Computed values

tetragonal Ru3V2Zn (space group P4/mmm) / HSE06 / C33: 362.1 GPa / C44: 125.1 GPa / Voigt-Reuss-Hill Poisson ratio ν_VRH: 0.274 / isotropic aggregate VP: 6.509 km s⁻¹ / isotropic aggregate VS: 3.632 km s⁻¹ / elastic-constant Debye temperature TD: 508.6 K
trigonal HfN3Sc2 (space group P-3m1) / PBEsol / C33: 457.7 GPa / C44: 182.6 GPa / Voigt-Reuss-Hill Poisson ratio ν_VRH: 0.193 / isotropic aggregate VP: 7.862 km s⁻¹ / isotropic aggregate VS: 4.849 km s⁻¹ / elastic-constant Debye temperature TD: 711.6 K
PbMgC2O6 (space group R-3) / BLYP / C33: 81.03 GPa / C44: 27.61 GPa / Voigt-Reuss-Hill Poisson ratio ν_VRH: 0.313 / isotropic aggregate VP: 5.116 km s⁻¹ / isotropic aggregate VS: 2.669 km s⁻¹ / elastic-constant Debye temperature TD: 382.5 K
tetragonal Cl5Rb2STa (space group I4mm) / PBEsol / C33: 18.15 GPa / C44: 7.45 GPa / Voigt-Reuss-Hill Poisson ratio ν_VRH: 0.276 / isotropic aggregate VP: 2.440 km s⁻¹ / isotropic aggregate VS: 1.357 km s⁻¹ / elastic-constant Debye temperature TD: 148.5 K
hexagonal Hf2MoP5Ta2 (space group P-6m2) / PBEsol / C33: 385.3 GPa / C44: 170.8 GPa / Voigt-Reuss-Hill Poisson ratio ν_VRH: 0.257 / isotropic aggregate VP: 5.717 km s⁻¹ / isotropic aggregate VS: 3.267 km s⁻¹ / elastic-constant Debye temperature TD: 428.8 K
Hf3Ta2NbC6 (space group P-3m1) / PBEsol / C33: 538.2 GPa / C44: 239.2 GPa / Voigt-Reuss-Hill Poisson ratio ν_VRH: 0.205 / isotropic aggregate VP: 6.748 km s⁻¹ / isotropic aggregate VS: 4.109 km s⁻¹ / elastic-constant Debye temperature TD: 598.1 K
tetragonal Ga6N8SiZn (space group P-42m) / PBEsol / C33: 268.6 GPa / C44: 148.1 GPa / Voigt-Reuss-Hill Poisson ratio ν_VRH: 0.267 / isotropic aggregate VP: 7.560 km s⁻¹ / isotropic aggregate VS: 4.260 km s⁻¹ / elastic-constant Debye temperature TD: 632.2 K
KCdSbCl6 (space group P312) / PBEsol / C33: 12.69 GPa / C44: 6.09 GPa / Voigt-Reuss-Hill Poisson ratio ν_VRH: 0.331 / isotropic aggregate VP: 2.733 km s⁻¹ / isotropic aggregate VS: 1.373 km s⁻¹ / elastic-constant Debye temperature TD: 146.7 K